With PBEsol (partly with r²SCAN force constants) + T-matrix and Boltzmann transport, we obtain for Ti on Si's site in 4H-SiC (space group P63mc) (4H polytype, quasi-cubic (k) Si site, neutral, 1e20 defects/cm³, averaged over directions) (remark: the same calculation in r2SCAN missed its lab check; from a small supercell, whose images affect the defect strongly) a relative reduction in κ$_{ph}$ (300 K) of 47 % and a thermal resistivity increment ΔW (300 K) of 2.1 m K/kW.